Simulation summary

BaMg2O8V2 in R-3, #148, temperature: 300 by Boltzmann equation in PET-MAD, on a structure that the potential relaxed and DFT didn't → average lattice thermal conductivity at 300 K from the Boltzmann transport equation with a machine-learned potential 3.32 W/m-K, largest eigenvalue of the κ_l tensor at 300 K (MLIP + BTE) 4.02 W/m-K, lowest principal lattice thermal conductivity (LTC) at 300 K from a phonon BTE calculation with a machine learning potential (MLP) 1.92 W/m-K, lattice thermal conductivity anisotropy ratio κ_max/κ_min at 300 K (BTE, machine-learned potential) 2.09, mean lattice contribution to the thermal conductivity at 300 K with all elements monoisotopic (Boltzmann equation, machine-learnt potential) 3.34 W/m-K, average phonon linewidth as a percentage of frequency at 300 K from a BTE calculation with a machine learning potential (MLP) 2.25 %
CdSe2Zn in I-42d, #122, temperature: 300, grain: 50 by Boltzmann equation in PET-MAD, on a structure that the potential relaxed and DFT didn't → average lattice thermal conductivity at 300 K from the Boltzmann transport equation with a machine-learned potential 6.03 W/m-K, largest eigenvalue of the κ_l tensor at 300 K (MLIP + BTE) 6.25 W/m-K, lowest principal lattice thermal conductivity (LTC) at 300 K from a phonon BTE calculation with a machine learning potential (MLP) 5.59 W/m-K, lattice thermal conductivity anisotropy ratio κ_max/κ_min at 300 K (BTE, machine-learned potential) 1.12, mean lattice contribution to the thermal conductivity at 300 K with all elements monoisotopic (Boltzmann equation, machine-learnt potential) 6.15 W/m-K, average phonon linewidth as a percentage of frequency at 300 K from a BTE calculation with a machine learning potential (MLP) 1.77 %
Mg4S5Zn in I-4m2, #119, temperature: 300, grain: 20 by Boltzmann equation in PET-MAD, on a structure that the potential relaxed and DFT didn't → average lattice thermal conductivity at 300 K from the Boltzmann transport equation with a machine-learned potential 18.43 W/m-K, largest eigenvalue of the κ_l tensor at 300 K (MLIP + BTE) 21.43 W/m-K, lowest principal lattice thermal conductivity (LTC) at 300 K from a phonon BTE calculation with a machine learning potential (MLP) 12.41 W/m-K, lattice thermal conductivity anisotropy ratio κ_max/κ_min at 300 K (BTE, machine-learned potential) 1.73, mean lattice contribution to the thermal conductivity at 300 K with all elements monoisotopic (Boltzmann equation, machine-learnt potential) 19.45 W/m-K, average phonon linewidth as a percentage of frequency at 300 K from a BTE calculation with a machine learning potential (MLP) 0.69 %
CdCsKSiTe4 in C2/c, #15, temperature: 300 by Boltzmann equation in PET-MAD, on a structure that the potential relaxed and DFT didn't → average lattice thermal conductivity at 300 K from the Boltzmann transport equation with a machine-learned potential 0.26 W/m-K, largest eigenvalue of the κ_l tensor at 300 K (MLIP + BTE) 0.29 W/m-K, lowest principal lattice thermal conductivity (LTC) at 300 K from a phonon BTE calculation with a machine learning potential (MLP) 0.24 W/m-K, lattice thermal conductivity anisotropy ratio κ_max/κ_min at 300 K (BTE, machine-learned potential) 1.21, mean lattice contribution to the thermal conductivity at 300 K with all elements monoisotopic (Boltzmann equation, machine-learnt potential) 0.27 W/m-K, average phonon linewidth as a percentage of frequency at 300 K from a BTE calculation with a machine learning potential (MLP) 5.86 %
Y5Bi2O6F9 in Pc, temperature: 300 by Boltzmann equation in PET-MAD, on a structure that the potential relaxed and DFT didn't → average lattice thermal conductivity at 300 K from the Boltzmann transport equation with a machine-learned potential 1.39 W/m-K, largest eigenvalue of the κ_l tensor at 300 K (MLIP + BTE) 1.81 W/m-K, lowest principal lattice thermal conductivity (LTC) at 300 K from a phonon BTE calculation with a machine learning potential (MLP) 1.14 W/m-K, lattice thermal conductivity anisotropy ratio κ_max/κ_min at 300 K (BTE, machine-learned potential) 1.59, mean lattice contribution to the thermal conductivity at 300 K with all elements monoisotopic (Boltzmann equation, machine-learnt potential) 1.39 W/m-K, average phonon linewidth as a percentage of frequency at 300 K from a BTE calculation with a machine learning potential (MLP) 4.50 %
Au4Ga3IrO8 in P63/mmc, #194, temperature: 300, grain: 50 by Boltzmann equation in PET-MAD, on a structure that the potential relaxed and DFT didn't → average lattice thermal conductivity at 300 K from the Boltzmann transport equation with a machine-learned potential 14.90 W/m-K, largest eigenvalue of the κ_l tensor at 300 K (MLIP + BTE) 18.57 W/m-K, lowest principal lattice thermal conductivity (LTC) at 300 K from a phonon BTE calculation with a machine learning potential (MLP) 13.07 W/m-K, lattice thermal conductivity anisotropy ratio κ_max/κ_min at 300 K (BTE, machine-learned potential) 1.42, mean lattice contribution to the thermal conductivity at 300 K with all elements monoisotopic (Boltzmann equation, machine-learnt potential) 15.47 W/m-K, average phonon linewidth as a percentage of frequency at 300 K from a BTE calculation with a machine learning potential (MLP) 1.46 %
Ga2GeN4Zn in I-4, #82, temperature: 300 by Boltzmann equation in PET-MAD, on a structure that the potential relaxed and DFT didn't → average lattice thermal conductivity at 300 K from the Boltzmann transport equation with a machine-learned potential 85.44 W/m-K, largest eigenvalue of the κ_l tensor at 300 K (MLIP + BTE) 86.51 W/m-K, lowest principal lattice thermal conductivity (LTC) at 300 K from a phonon BTE calculation with a machine learning potential (MLP) 83.29 W/m-K, lattice thermal conductivity anisotropy ratio κ_max/κ_min at 300 K (BTE, machine-learned potential) 1.04, mean lattice contribution to the thermal conductivity at 300 K with all elements monoisotopic (Boltzmann equation, machine-learnt potential) 96.45 W/m-K, average phonon linewidth as a percentage of frequency at 300 K from a BTE calculation with a machine learning potential (MLP) 0.33 %
NiO7Si2Ti in P21, #4, temperature: 300 by Boltzmann equation in PET-OMat, on a structure that the potential relaxed and DFT didn't → average lattice thermal conductivity at 300 K from the Boltzmann transport equation with a machine-learned potential 3.88 W/m-K, largest eigenvalue of the κ_l tensor at 300 K (MLIP + BTE) 4.32 W/m-K, lowest principal lattice thermal conductivity (LTC) at 300 K from a phonon BTE calculation with a machine learning potential (MLP) 3.26 W/m-K, lattice thermal conductivity anisotropy ratio κ_max/κ_min at 300 K (BTE, machine-learned potential) 1.32, mean lattice contribution to the thermal conductivity at 300 K with all elements monoisotopic (Boltzmann equation, machine-learnt potential) 3.90 W/m-K, average phonon linewidth as a percentage of frequency at 300 K from a BTE calculation with a machine learning potential (MLP) 2.24 %
As4Be2CaLu2 in R-3m, #166, temperature: 300 by Boltzmann equation in PET-MAD, on a structure that the potential relaxed and DFT didn't → average lattice thermal conductivity at 300 K from the Boltzmann transport equation with a machine-learned potential 9.72 W/m-K, largest eigenvalue of the κ_l tensor at 300 K (MLIP + BTE) 11.54 W/m-K, lowest principal lattice thermal conductivity (LTC) at 300 K from a phonon BTE calculation with a machine learning potential (MLP) 6.10 W/m-K, lattice thermal conductivity anisotropy ratio κ_max/κ_min at 300 K (BTE, machine-learned potential) 1.89, mean lattice contribution to the thermal conductivity at 300 K with all elements monoisotopic (Boltzmann equation, machine-learnt potential) 9.78 W/m-K, average phonon linewidth as a percentage of frequency at 300 K from a BTE calculation with a machine learning potential (MLP) 0.68 %
AlCrF6 in R-3, temperature: 300 by Boltzmann equation in PET-OMat, on a structure that the potential relaxed and DFT didn't (remark: without scattering by spins) → average lattice thermal conductivity at 300 K from the Boltzmann transport equation with a machine-learned potential 10.45 W/m-K, largest eigenvalue of the κ_l tensor at 300 K (MLIP + BTE) 13.41 W/m-K, lowest principal lattice thermal conductivity (LTC) at 300 K from a phonon BTE calculation with a machine learning potential (MLP) 8.96 W/m-K, lattice thermal conductivity anisotropy ratio κ_max/κ_min at 300 K (BTE, machine-learned potential) 1.50, mean lattice contribution to the thermal conductivity at 300 K with all elements monoisotopic (Boltzmann equation, machine-learnt potential) 10.45 W/m-K, lattice thermal conductivity along the a axis at 300 K from the Boltzmann transport equation with a machine learning interatomic potential 8.96 W/m-K
Cu2HgTe4Ti in P-42m, #111, temperature: 300 by Boltzmann equation in PET-MAD, on a structure that the potential relaxed and DFT didn't → average lattice thermal conductivity at 300 K from the Boltzmann transport equation with a machine-learned potential 1.34 W/m-K, largest eigenvalue of the κ_l tensor at 300 K (MLIP + BTE) 1.41 W/m-K, lowest principal lattice thermal conductivity (LTC) at 300 K from a phonon BTE calculation with a machine learning potential (MLP) 1.20 W/m-K, lattice thermal conductivity anisotropy ratio κ_max/κ_min at 300 K (BTE, machine-learned potential) 1.18, mean lattice contribution to the thermal conductivity at 300 K with all elements monoisotopic (Boltzmann equation, machine-learnt potential) 1.36 W/m-K, average phonon linewidth as a percentage of frequency at 300 K from a BTE calculation with a machine learning potential (MLP) 2.80 %
Ba7Hf4Hg2O21Zn4 in I-4m2, #119, temperature: 300 by Boltzmann equation in PET-MAD, on a structure that the potential relaxed and DFT didn't → average lattice thermal conductivity at 300 K from the Boltzmann transport equation with a machine-learned potential 1.25 W/m-K, largest eigenvalue of the κ_l tensor at 300 K (MLIP + BTE) 1.28 W/m-K, lowest principal lattice thermal conductivity (LTC) at 300 K from a phonon BTE calculation with a machine learning potential (MLP) 1.19 W/m-K, lattice thermal conductivity anisotropy ratio κ_max/κ_min at 300 K (BTE, machine-learned potential) 1.08, mean lattice contribution to the thermal conductivity at 300 K with all elements monoisotopic (Boltzmann equation, machine-learnt potential) 1.25 W/m-K, average phonon linewidth as a percentage of frequency at 300 K from a BTE calculation with a machine learning potential (MLP) 4.02 %